Computed values

## 2D heterostructure In2Se3-tet/PtO2
HSE06 with r2SCAN's spin-orbit shift results
calculated Eg(PtO2): 3.43 eV
calculated Eg(In2Se3-tet): 1.50 eV

## 2D heterostructure ZrNI/SnSe2
HSE06 with r2SCAN's spin-orbit shift results
calculated Eg(SnSe2): 1.45 eV
calculated Eg(ZrNI): 1.17 eV

## 2D heterostructure HfSeS/MoO3
HSE06 with r2SCAN's spin-orbit shift results
remark: unreliable, as it has next to no gap
calculated Eg(MoO3): 3.04 eV
calculated Eg(HfSeS): 1.41 eV

## 2D heterostructure HfSe2/MoTe2
HSE06 with r2SCAN's spin-orbit shift results
calculated Eg(MoTe2): 1.37 eV
calculated Eg(HfSe2): 1.13 eV

## 2D heterostructure MoSSe/PtSe2
HSE06 with r2SCAN's spin-orbit shift results
calculated Eg(PtSe2): 1.74 eV
calculated Eg(MoSSe): 1.94 eV

## 2D heterostructure BiOCl/ZrS3
HSE06 with r2SCAN's spin-orbit shift results
calculated Eg(ZrS3): 2.01 eV
calculated Eg(BiOCl): 3.51 eV

## 2D heterostructure GeI2/HfNBr
HSE06 with r2SCAN's spin-orbit shift results
calculated Eg(HfNBr): 2.97 eV
calculated Eg(GeI2): 2.66 eV

## 2D heterostructure PtSeS/InSe
HSE06 with r2SCAN's spin-orbit shift results
calculated Eg(InSe): 2.39 eV
calculated Eg(PtSeS): 2.11 eV

## 2D heterostructure BiClTe/PtS2
HSE06 with r2SCAN's spin-orbit shift results
calculated Eg(PtS2): 2.62 eV
calculated Eg(BiClTe): 1.54 eV

## 2D heterostructure PdS2/WTeSe
HSE06 with r2SCAN's spin-orbit shift results
calculated Eg(WTeSe): 1.49 eV
calculated Eg(PdS2): 2.21 eV

## 2D heterostructure PbI2/SnS
HSE06 with r2SCAN's spin-orbit shift results
calculated Eg(SnS): 2.13 eV
calculated Eg(PbI2): 2.54 eV

## 2D heterostructure MoTeS/MoSSe
HSE06 with r2SCAN's spin-orbit shift results
calculated Eg(MoSSe): 1.94 eV
calculated Eg(MoTeS): 1.49 eV